Computed values

| Compound | Symmetry | Case | Method | Remark | Result |
|---|---|---|---|---|---|
| cleavage of the Ru(CO)3–I bond in gas-phase RuI(CO)3 | - | - | CCSD(T)//ωB97X-D3(BJ) | not checked against measurements | bond dissociation energy D_0 2.41 eV |
| adsorbate-free CoSi2(111) cut to expose an intact Si-Co-Si sandwich layer | - | surface Si atom (bonded to 3 Co and 2 Si, and to Cl of the adsorbate; level with the adsorbate-free surface's top heavy atom) beside reacted SOCl2 (split into OS (on Co and Si) and 2 × Cl (on Co and Si)), coverage 0.91 × 10¹⁴ cm⁻² | r2SCAN on r2SCAN+rVV10 geometries | other products may be lower | Si Bader charge (ground state) 0.95 e; final-state Bader charge of Si, including the core-hole charge 0.02 e |
| Al | No. 225 | randomly distributed P_Al substitutional defects, 12.0 defects per 100 lattice sites | GGA-PBEsol | - | Fermi-level DOS per atom 0.39 states/(eV atom) |
| F-for-O substitution in amorphous In-Ga oxide with 1 In to every 2 Ga | - | at an O site originally bonded to Ga at 1.79 Å, Ga at 1.83 Å, Fermi level at the conduction band minimum, against ½F2 and ½O2 | DD-PBE0 | a learned potential made the glass; not checked against measurements; one site in one model | E^f (q = +1) -0.08 eV; E^f (q = -1) -0.96 eV |
| aqueous silicon oxynitride etch step in which water breaks the Si-O bond of the model cluster Si(NH2)3-OSiH3 with the help of H3PO4 | - | 3 additional explicit water molecules, 1 M etchant, associative mechanism | r2SCAN-D4/SMD//B3LYP-D4 | this method missed its lab check | Gibbs free energy of the reactant complex relative to the separated reactants at 25 °C -17.3 kJ/mol; Gibbs energy of activation Δ‡G for TS1 measured from the isolated reactants (formation of the Si-O bond, 25 °C) 8.4 kJ/mol; free-energy difference at 25 °C (first intermediate, an adduct, minus separated reactants) -10.4 kJ/mol; relative Gibbs energy of TS2 (hydrogen transfer, 25 °C, separated reactants as zero) -16.9 kJ/mol; ΔG(separated reactants → adduct Int2) at 25 °C -15.4 kJ/mol; relative Gibbs energy of intermediate 3 (adduct, 25 °C, separated reactants = 0) -69.4 kJ/mol |
| complexation reaction [TiF3(H2O)3] + F⁻ ⇌ [TiF4(H2O)2]⁻ + H2O in aqueous solution | - | - | PBE0-D3(BJ)/SMD//B3LYP-D4 with no outer waters | the same calculation in ωB97M-V/SMD missed its lab check; the method's mean absolute error on like measurements is 8.8 log units | log10 of the complex formation constant at 25 °C 14.0 |
| low-density non-crystalline InGaZnO4 (mass density 5.24 g/cm³) | - | O atom (neighbours Ga at 1.89 Å (which has 4 O), Zn at 2.05 Å (4 O), In at 2.15 Å (5 O), In at 2.33 Å (4 O); 3.13 Å from the defect) at an O vacancy (charge +1; the missing O was bonded to 2 In and 2 Zn; nearest metals In at 1.8 Å, In at 2.1 Å, Zn at 2.2 Å, Zn at 2.3 Å and Ga at 3.4 Å) | LAK on r2SCAN geometries | not checked against measurements; a learned potential made the glass; this form is never the stable one in HSE06 | one-third of the trace of the ¹⁷O hyperfine tensor -40.1 MHz; ¹⁷O hyperfine principal value (smallest in magnitude) -30.8 MHz; ¹⁷O hyperfine principal value (intermediate in magnitude) -31.1 MHz; ¹⁷O hyperfine coupling Azz (largest-magnitude principal value) -58.4 MHz |
| the gas-phase dissociative ionization e⁻ + ClOF → ClF + O⁺ + 2 e⁻ | - | - | r2SCAN-D4//ωB97X-D3(BJ) | not checked against measurements | thermochemical onset at 0 K 15.73 eV |
| Li3Pd | No. 225 | structure optimized with r2SCAN | r2SCAN + Boltzmann transport with a constant mean free path | not checked against measurements | transverse orbital magnetoresistance Δρ/ρ at Bλ = 100 T nm (averaged over three axes) 1.3 %; transverse orbital magnetoresistance Δρ/ρ at Bλ = 1000 T nm (averaged over three axes) 23 %; orbital contribution to the longitudinal magnetoresistance at Bλ = 100 T nm, averaged over x, y and z 0.35 %; orbital contribution to the longitudinal magnetoresistance at Bλ = 1000 T nm, averaged over x, y and z 5.2 % |
| OH-terminated m-HfO2(-111) (terminal OH: 2.3 nm⁻², bridging OH: 2.3 nm⁻²) | - | Cl atom (in Cl5Si2; bonded to Si; Cl-Si 2.17 Å) of reacted Si2Cl6 (split into Cl5Si2 (on Hf and O) and Cl (on Hf)), coverage 0.76 × 10¹⁴ cm⁻² | PBEsol ΔSCF on r2SCAN+rVV10 geometries | its lab check passed, but had no case like this; other products may be lower | BE(Cl 2p3/2) relative to E_vac of the surface prior to adsorption (single-line experimental calibration) 203.37 eV |
| hydroxylated α-Al2O3(0001) with a bridging OH density of 15.3 nm⁻² | - | band of the bend of OH bonded to two Al (the highest in wavenumber of 4 such; 6 modes per cell) at the reacting site before the step O-H* + O-MoF5* → (O)2MoF4* + HF (earlier: MoF6 binds at O-H and loses F as HF), 1.4 nm² surface cell | GGA-PBEsol | such values missed their lab check in r2SCAN+rVV10 | harmonic freq. (intensity-weighted avg.) 926 1/cm |
| aluminum-doped tetragonal Hf0.5Zr0.5O2 (space group P42/nmc) with Al on 6.25% of its cation sites and compensating vacancies on 1.56% of its O sites | - | Hf15Zr15Al2O63 SQS supercell, one configuration, matched to the polar phase's (111) plane at 0% biaxial strain, own lowest-energy orientation | DFT-LDA | the same calculation in r2SCAN+rVV10 missed its lab check; the tetragonal cell is distorted, and is tetragonal only on average | film energy relative to the polar orthorhombic phase (Pca2_1) film 10.2 meV per formula unit |
| rock salt VC | No. 225 | - | RPBE//rev-vdW-DF2 | not checked against measurements | temperature-dependent free energy of formation evaluated at 200 °C in the harmonic approximation -0.419 eV/atom; temperature-dependent free energy of formation evaluated at 300 °C in the harmonic approximation -0.417 eV/atom; temperature-dependent free energy of formation evaluated at 400 °C in the harmonic approximation -0.414 eV/atom |
| F interstitial in amorphous In-Ga-Zn-O (In:Ga:Zn = 2:1:2) | - | site where it relaxes to a fluoride ion in the -1 charge state, d(F–Zn) = 2.07 Å, d(F–In) = 2.12, 2.48 Å, EF = EC, μ_F = ½E(F2) | HISS | a learned potential made the glass; not checked against measurements; one site in one model | E^f (q = -1) -3.67 eV |
| V_OH defect (one H inside an O vacancy) in a-In-Ga-Zn-O with In:Ga:Zn = 1:3:2 | - | mean value over the sites | DD-PBE0 + transition-state theory with r2SCAN prefactors | a learned potential made the glass; not checked against measurements | log10 of the hop rate (s⁻¹) for the lowest-barrier H jump between metal atoms, charge state +1, 100 °C -10.0; log10 of the hop rate (s⁻¹) for the lowest-barrier H jump between metal atoms, charge state +1, 250 °C -3.3; log10 of the hop rate (s⁻¹) for the lowest-barrier H jump between metal atoms, charge state +1, 400 °C 0.5 |
| the aqueous cleavage of the Si-N bond of Si(NHSiH3)3-NH2 (a cluster model of silicon nitride) by HO2⁻ (keeping its O-O bond) | - | 3 further explicit waters, etchant at 1 mol/L, associative path | r2SCAN-D4/SMD//B3LYP-D4 | this method missed its lab check; ωB97M-V's Si-N barriers are far below those from measured etch rates | ΔG‡ at 25 °C (maximum rise in G from the reactants or any prior minimum) 45.3 kJ/mol; log10(k_Eyring/s⁻¹) per bond at 25 °C with 1 mol/L etchant 4.9 |